First-principles data

When ordered Sn$_{0.5}$Ge$_{0.5}$Pb$_{3}$ (space group P$\bar{4}$2m) is calculated with GGA-PBE, the density is 7.382 g/cm³, the mean distance to the nearest neighbour is 2.905 Å, the lattice constant a is 6.822 Å, the lattice constant c is 6.934 Å and the mean distance from the Pb site to its 4 nearest neighbours is 2.993 Å.